Computed values

Formula  Theory  Remark  Adsorption energy, with more negative values meaning stronger binding [eV]  Formation energy referenced to gas-phase SiH4, HCl and H2 [eV]
SiH3Cl on Mo(321)  optB88-vdW//rev-vdW-DF2  the same calculation in rev-vdW-DF2 missed its lab check; some starts fell apart, so it may be short-lived  -2.14  -2.92